DFT results

formula  symmetry  case  theory  remark  result
C9H11Cd2NO13  P-1  (100) surface, ending in H (out of H2O2) over half a plane of H, HO2 (out of H2O2) and 2 O  r2SCAN+rVV10  -  out-of-plane displacement of outer hydrogen atoms (positive away from the slab centre) 0.08 Å
majindeite (Mg2Mo3O8)  -  point defect Mg_{Mo}, at the defect's most favorable μ limit  r2SCAN with HSE06 band edges  further charges may be stable  defect formation energy with EF halfway between the VBM and CBM 1.39 eV
Ag0.5Cu0.5GaO2  R-3m  random alloy  HSE06 hybrid DFT  -  computed energy band gap 2.14 eV
GdTi0.375Sc0.625O3  Pnma  randomly substituted solid solution  r2SCAN+U  -  average first-neighbour Ti–O interatomic distance 2.06 Å; average first-neighbour Sc–O interatomic distance 2.10 Å
Tl3IrF7  Cm  -  r2SCAN+rVV10  -  heat of formation -1.86 eV per atom
PdTiO4  I41md  point defect H_{i}, at the chemical potentials of the host's decomposition phases  r2SCAN with HSE06 band edges  further charges may be stable  defect formation energy with EF halfway between the VBM and CBM -0.09 eV
Rb2Se5  P212121  (101) slab, outermost layer Se, subsurface Se, Se and RbSe, from the bulk band edges  HSE06 hybrid DFT  -  ionization potential (IP) 5.01 eV
Rh3ZnIn3  R-3m  (01-12) slab, outermost layer RhZnIn, subsurface Rh2In2  r2SCAN meta-GGA  -  workfunction 4.20 eV
gahnite (zinc aluminate)  -  point defect Mg_{Al}  r2SCAN with HSE06 band edges  further charges may be stable  ZPL energy for electron capture by the 0 charge state 4.92 eV; reorganisation energy λ for electron capture by a centre of charge 0 0.88 eV; average phonon energy for electron capture in charge state 0 74 meV; lower bound on the electron–phonon coupling strength (Huang–Rhys S) for electron capture at defect charge 0 11.8; classical barrier for electron capture by multiphonon emission at a center of charge 0 4.66 eV; peak emission energy Eem for electron capture at charge 0 (if radiative) 4.04 eV
Gd2Ru2O7  Fd-3m  (100) surface, ending in half a plane of Gd2Ru2 over O, from the bulk band edges  r2SCAN meta-GGA  -  conduction band minimum below the vacuum level 3.20 eV
Ba2SrAs4  Fdd2  point defect Se_{As}, Wyckoff position 16b at (0.09, 0.33, 1.0), most favourable chemical potential limit for the defect  r2SCAN+rVV10 with HSE06 band edges  -  defect formation energy with EF halfway between the VBM and CBM 1.00 eV
CeCoIn5  P4/mmm  (100) slab, outermost layer CeCoIn2, subsurface 3 In  r2SCAN meta-GGA  -  workfunction 3.67 eV
Ba2ZnTeO6  Fm-3m  (100) surface, ending in half a plane of Ba over O, from the bulk band edges  r2SCAN meta-GGA  -  ionization potential (IP) 4.28 eV
orthorhombic Bi2Se3  Pnma  V on Bi's site, site 4c at 0.34 0.25 0.96  r2SCAN+rVV10 with HSE06 band edges  -  ZPL energy for electron capture by the +1 charge state 0.93 eV; reorganisation energy λ for electron capture by a centre of charge +1 0.41 eV; average phonon energy for electron capture in charge state +1 21 meV; lower bound on the electron–phonon coupling strength (Huang–Rhys S) for electron capture at defect charge +1 19.4; classical barrier for electron capture by multiphonon emission at a center of charge +1 0.16 eV; peak emission energy Eem for electron capture at charge +1 (if radiative) 0.52 eV
β-trisilicon tetranitride  -  nearest-neighbor P_{Si}–C_{Si} pair  PBE0  C_Si–P_Si(-5) can rearrange into a lower defect; C_Si–P_Si(-5) has rearranged away from the named sites; the host may rearrange around C_Si–P_Si(-5); C_Si–P_Si(-5) may not be converged; some electrons of C_Si–P_Si(-5) may be the host's own  (-3/-5) defect level above the top of the valence band 5.68 eV
h-BN  P63/mmc  Al on B's site next to Al on B's site  HSE06 hybrid DFT  Al_B–Al_B(0) has rearranged away from the named sites  total magnetization for charge state q = 0 0 μ_B
FePdTeO6  P42nm  (100) slab, outermost layer O, subsurface 2 O, from the bulk band edges  HSE06 hybrid DFT  -  ionization potential (IP) 7.76 eV
Sr4As2O  I4/mmm  (101) surface, ending in half a plane of SrO over Sr, from the bulk band edges  HSE06 hybrid DFT  -  ionization potential (IP) 2.67 eV
monoclinic hafnium dioxide  P21/c  nearest-neighbor F_{i}–Y_{Hf} pair  HSE06 hybrid DFT  Y_Hf–F_i(0) can rearrange into a lower defect; the host may rearrange around Y_Hf–F_i(0); Y_Hf–F_i can rearrange into a lower defect  total magnetization for charge state q = 0 0 μ_B
layered perovskite lanthanum dititanate  P21  point defect V_{La}, Wyckoff position 2a (0.23, 0.59, 0.4)  r2SCAN with HSE06 band edges  further charges may be stable  (-1/-3) defect level above the top of the valence band 1.18 eV; (-1/-3) defect level below the bottom of the conduction band 3.30 eV
MnPd4  I4/m  (101) slab, outermost layer Mn, subsurface Pd  r2SCAN meta-GGA  -  workfunction 4.14 eV
ordered Hf0.5Zr0.5O2  P21  -  r2SCAN meta-GGA  -  cohesive energy with SOC 7.58 eV per atom
In0.883Al0.117N  P63mc  randomly substituted solid solution  HSE06 hybrid DFT  -  computed energy band gap 1.07 eV
L-antimony(III) oxide fluoride  Pnma  point defect N_{O}  r2SCAN+rVV10 with HSE06 band edges  further charges may be stable  (0/-1) defect level above the top of the valence band 1.12 eV; (0/-1) defect level below the bottom of the conduction band 3.06 eV
ordered K0.75Li0.25Si  Pnma  (010) slab, outermost layer half a plane of Li, subsurface K  r2SCAN meta-GGA  -  energy of occupied surface states above the valence band maximum 0.13 eV; onset of empty surface states below the bulk CB edge 0.38 eV; directionally averaged tensile surface stress 0.4 N/m
orthorhombic dicalcium germanide  -  point defect Li_{Ca}, Wyckoff 4c, x = 0.15, y = 0.25, z = 0.58  DD-RSH-CAM  -  (0/-1) defect level above the top of the valence band 0.00 eV; (0/-1) defect level below the bottom of the conduction band 0.69 eV
ordered Zr0.75Ti0.25O2  I-42m  point defect F_{O}, 8i site at (0.21, 0.21, 0.16)  r2SCAN with HSE06 band edges  further charges may be stable  unpaired electron number in the q = +1 state 0.00; unpaired electron number in the q = 0 state 1
Ga0.756In0.244Sb  F-43m  randomly substituted solid solution  r2SCAN+rVV10  -  mixing energy 10.6 meV/atom; enthalpic interaction parameter 0.114 eV per shared site; density ρ 5.63 g cm⁻³; deviation from Vegard's law, (V − V_Vegard)/V_Vegard 0.0 %
discandium trisulfide  Fddd  point defect Li_{i}, at the defect's most favorable μ limit  r2SCAN with HSE06 band edges  -  formation energy in the +1 charge state with the Fermi level at the valence band maximum -1.96 eV; formation energy in the 0 charge state with the Fermi level at the valence band maximum 0.01 eV
AgMg2AlS4  I-42m  (110) slab, outermost layer AgAlS2, subsurface S, from the bulk band edges  r2SCAN meta-GGA  -  ionization potential (IP) 6.45 eV
Bi3Ga5O12  Ia-3d  point defect N_{O}  HSE06 hybrid DFT  -  (+1/0) defect level above the top of the valence band 0.47 eV; (+1/0) defect level below the bottom of the conduction band 3.94 eV; (0/-1) defect level above the top of the valence band 0.94 eV; (0/-1) defect level below the bottom of the conduction band 3.46 eV
calcium monoaluminate  P21/c  point defect N_{O}, site 4e, (x, y, z) = (0.21, 0.07, 0.04), μ limit with the lowest defect E_form  r2SCAN with HSE06 band edges  -  formation energy in the +2 charge state with the Fermi level at the valence band maximum 0.21 eV; formation energy in the 0 charge state with the Fermi level at the valence band maximum 2.41 eV; formation energy in the -1 charge state with the Fermi level at the valence band maximum 5.45 eV